Calculations on a neutral missing Ca atom in Ba2CaAg2S4 (C2/m) (36-atom cell) with MS1 yield a computed widest gap near the Fermi level of 2.113 eV and a computed gap between filled and empty levels of 0.000 eV.
Calculations on the (001) surface of RbMnO4 (Pnma) (3.8 Å film) with hybrid DFT (HSE06) yield an electron affinity of 4.65 eV.
Calculations on GdY3Sc4O12 (Pm) with SevenNet-l3i5+D3(BJ) (machine-learned potential) yield a volume of 12.4 Å³ per atom.
With DFT (r2SCAN), we obtain for a Cd substitutional on Ag in phi-AgIn2 (1 in 8) a substitution energy of 0.25 eV.
Calculations on a (110)-oriented surface of Ti3TaNb (C2/m) (9.6 Å film) with HISS yield a density of states within about 0.2 eV of the Fermi level of 0.879 states/eV per atom.
Calculations on a (110)-oriented surface of MgSc2Co (P4/mmm) (4.4 Å film) with WC yield a density of states within about 0.2 eV of the Fermi level of 1.084 states/eV per atom and a largest spin moment on one atom of 0.000 μB.
With DSH, we obtain for a neutral missing I atom (4-fold site) in O2I (P2_1/c) (24-atom cell) (remark: doubtful) a computed widest gap near the Fermi level of 2.782 eV.
With DFT-PBEsol, we obtain for a (100)-oriented surface of LaY4P5 (Immm) (8.0 Å film) a work function of 3.62 eV.
With EAM (force field), we obtain for Pt12Co2Ni (I4/m) an elastic Debye temperature of 273.4 K.
With DFT (LDA), we obtain for a (001)-oriented surface of MoGaO3 (C2/c) (7.8 Å film) (remark: not the ground state) a largest spin moment on one atom of 1.594 μB.
Calculations on a (010) film of Y2CuTe (about 11 Å thick (on the ordered crystal's own axes), with S for the outermost Te) with DFT-PBEsol yield a mean distance to the nearest neighbour of 2.718 Å, a height between the outermost atoms of 8.095 Å and a distance from a replaced site to the nearest atom of the rest of the film of 2.716 Å.
With HSEsol, we obtain for a (11-20)-oriented surface of SrSnS3 (R-3) (13.6 Å film) an ionization energy of 6.49 eV.
Calculations on a neutral lattice vacancy in hcp Rh (P6_3/mmc) (36-atom cell) with DFT-PBEsol yield a density of states within about 0.4 eV of the Fermi level of 1.639 states/eV per atom.
With DFT (r2SCAN), we obtain for the (11-20) surface of In2Al2P3As (P3m1) (10.1 Å film) an ionization energy of 5.64 eV.
Calculations on Zn3Se2Te (Cc) with hybrid DFT (HSE06) yield a shortest distance between two atoms of 2.468 Å.
Calculations on a 2D form of CaFAt (P4/nmm) (2 layers) with HSEsol yield an electron affinity of 2.42 eV.